Simulation summary

r²SCAN run on InPO4 (Pnma, No. 62), (021) slab (remark: perhaps lowered by a distortion) finished: surface formation energy = 0.81 J/m2
r²SCAN run on Nb5Ge3 (I4/mcm, No. 140) finished: mean energy for a set of vacant lattice sites = 1.76 eV
r²SCAN run on Ti3AlB3Sb (P-6m2) finished: magnetization M = 0.00 μB per atom
DD-r²SCANH with spin-orbit coupling run on HfAl4S8 (P2/m, No. 10) finished: bandgap difference (lowest direct − fundamental, DD-r2SCANH) = 0.00 eV
an optimally tuned hybrid (PBE-based) run on ordered Cd0.25Zn0.75O (Pmn21, No. 31) finished: optimally tuned αSR = 25.2 %, WF spread Ω for the orbital used to tune the hybrid = 1.54 Å²
r²SCAN+rVV10 run on GaN2H5F2 (Pc, No. 7) finished: ΔHf = -1.14 eV per atom
r²SCAN run on GaRh2Mg (P4/mmm, No. 123), (001) slab finished: surface formation energy = 1.94 J/m2
r²SCAN run on Zn2Tl3KB4O10 (P1, No. 1) finished: cell volume per atom = 16.2 Å³/atom
r²SCAN run on KSbO3-type Ir3La3O11, neutral vacant O site (Va_O) finished: net magnetic moment of the vacancy supercell relative to the pristine supercell = 1.57 Bohr magnetons
the study of adsorption in HSE06+D4 (starting from r²SCAN's structures) run on In3Ni (P42/mnm, No. 136), (101) slab finished: adsorption energy ΔE_H calculated with HSE06+D4 = -0.26 eV, HSE06-D4 adsorption energy of CO = -1.40 eV, difference in adsorption energies (H minus CO) at the HSE06-D4 level = 1.14 eV
r²SCAN run on Sc3AsS3 (Pm-3m, No. 221), (110) slab finished: surface formation energy = 0.68 J/m2
r²SCAN run on AgAu2 (P-3m1), (10-10) surface finished: work function φ = 4.81 eV
r²SCAN run on Hg3Ge20Si3 (Pm-3n, No. 223) finished: compression modulus = 68 GPa
r²SCAN run on LuAu3Sc2O6 (P63/mcm) (remark: with spin-orbit coupling) finished: E_compound − E_competing phases = 49 meV atom⁻¹
r²SCAN run on PtCdMgO4 (Cc, No. 9) finished: calculated density = 7.70 g/cm^3, E_compound − E_competing phases = 19 meV atom⁻¹, E_coh = 4.33 eV per atom
r²SCAN run on Sn5Ta6Ti12C12Sb4 (P-62m, No. 189) finished: shear modulus of elasticity = 50 GPa, Young's modulus = 132 GPa
r²SCAN run on Ga2Zn5Mg6Sb2O18F2 (I-4, No. 82) finished: calculated density = 5.13 g/cm^3, E_compound − E_competing phases = 26 meV atom⁻¹, E_coh = 4.59 eV per atom
r²SCAN+U run on Fe2W2MoO12 (Pbcn), element: Li finished: specific capacity Q at full Li insertion = 69 mAh/g
r²SCAN+rVV10 run on TcBi14LaO8Se16 (P4mm, No. 99) (remark: the magnetic order is undecided) finished: maximum local moment m_max = 2.21 Bohr magnetons, μ0M = 0.05 T
HSE run on CsTiO4H3 (R-3m, No. 166) finished: magnetization M = 0.00 μB per atom
r²SCAN+rVV10 run on AlSr3LiSb2Se2 (P21/c, No. 14), neutral vacant Se site (Va_Se), Se-rich finished: E_form = 5.22 eV
r²SCAN run on Pt9Cr2Mg (Cmmm, No. 65) finished: calculated density = 17.50 g/cm^3, E_compound − E_competing phases = -2 meV atom⁻¹, E_coh = 5.42 eV per atom, density of states at the Fermi energy = 1.09 per eV per atom
r²SCAN run on BiNi11Zr36N12 (Pmm2, No. 25), (001) slab finished: surface formation energy = 2.08 J/m2
r²SCAN run on Nb2Ni5Cu (Pm) finished: magnetization M = 0.00 μB per atom
HSE run on ordered Ba0.2Ca0.8S (I4/mmm, No. 139) finished: theoretical bandgap = 3.15 eV
r²SCAN run on Cd2Sn7Te10 (R3m) finished: magnetization M = 0.00 μB per atom
r²SCAN+rVV10 run on Ca3GeSe3S (P21) finished: Eb (hydrogenic donor) = 23.5 meV, hydrogenic donor radius = 21.5 Å, effective static dielectric constant seen by a point charge = 13.9
r²SCAN+rVV10 run on WSeS (Pnnm, No. 58), (100) slab finished: electron affinity (semilocal DFT) = 4.01 eV, semilocal ionization energy = 5.10 eV
r²SCAN run on NaHf4Zr2Al6C9Bi2 (P-3m1) finished: cell volume per atom = 14.1 Å³/atom
r²SCAN run on MoY3Lu3Sb2 (P-62m, No. 189), (10-10) slab finished: work function φ = 2.84 eV
HSE run on cuspidine-type Al2Gd4O9 finished: theoretical bandgap = 5.76 eV
r²SCAN run on PtNi2Ti (Cmcm, No. 63) finished: magnetization M = 0.00 μB per atom